DFT-PBEsol run on cubic Hf₂Rh₆C (Fm-3m) (remark: without LO-TO splitting) finished: top zone-centre optical mode = 593 cm⁻¹
DFT-PBEsol run on tetragonal VWRh₆ (P4/mmm) finished: bulk elastic modulus = 303 GPa
r2SCAN+SOC run on monoclinic Cu₂Ga₂SeTe₃ (C2) finished: formation energy from the elements = -0.38 eV/atom
DFT (LDA) run on trigonal CdTiTeO₆ (P312) finished: volume per atom = 11.8 Å³ per atom
PET-MAD-S 1.6 (machine-learned potential) run on tetragonal Rb₂CaCl₄ (I4/mmm) (remark: without LO-TO splitting) finished: top zone-centre optical mode = 307 cm⁻¹
DFT-r2SCAN run on CaCdVO4 (Cm) finished: mass density = 4.655 g/cm³, mean nearest-neighbour (NN) spacing = 1.995 angstrom, unit-cell parameter a = 12.15 angstrom, unit cell dimension b = 3.222 angstrom, c-axis length = 5.327 angstrom, angle β between the conventional lattice vectors a and c = 113.8 deg
MACE-MPA-0 (machine-learned potential) run on Ta2Nb3WC6 (P3m1) finished: formation energy from the elements = -0.45 eV/atom
DFT-PBEsol run on orthorhombic Ti₂Zr₂BiSb (Cmcm) (remark: doubtful: the cell and its end members may not have kept one structure) finished: E_mix (ref. TiZrBi and TiZrSb, both I4/mmm) = 4.774 meV/atom